DFT results

| Compound | Case | Method | Remark | Result |
|---|---|---|---|---|
| CO₂ adsorbate on an unpassivated Si₀.₅Ge₀.₅(100) substrate, p(2×2) buckled-dimer reconstruction | molecularly adsorbed at 0.82 per nm² | ωB97M-V//r2SCAN+rVV10 | the same calculation in r2SCAN+rVV10 missed its lab check; one random arrangement of the alloy | adsorption energy (negative if bound) -0.84 eV |
| hydroxylated α-Al2O3(0001), with 15.3 bridging OH per nm² | band of the rock of CH3 bonded to C (the higher in wavenumber of 2 such; 3 modes per cell) at the reacting site after the step O-H* + Hf(MeCp)2Me(OMe) → O-Hf(MeCp)2(OMe)* + CH4, 1.4 nm² cell | r2SCAN+rVV10 | the product may have lower forms | contribution of the assigned motion to the band 54 % |